Simulation summary

Bi4CoFe3O12 [P1] by r²SCAN+U → electron effective mass mn* (density of states) 6.1 m₀, conduction band effective density of states Nc at 300 K 3.7e+20 cm⁻³, CB1–CB2 separation within the CBM spin channel 0.04 eV, energy separation to the opposite-spin conduction band minimum 0.93 eV, hole effective mass mh* 2.9 m₀, mdh* 4.5 m₀
SrUP2S8 [P42/mbc] by r²SCAN+rVV10 → electron effective mass mn* (density of states) 6.9 m₀, conduction band effective density of states Nc at 300 K 4.6e+20 cm⁻³, CB1–CB2 separation within the CBM spin channel 0.00 eV, energy separation to the opposite-spin conduction band minimum 0.89 eV, hole effective mass mh* 15 m₀, mdh* 7.2 m₀